* triclinic Ba15GdMnSc15O40 in P1, triclinic: r²SCAN calculated band gap 1.3 eV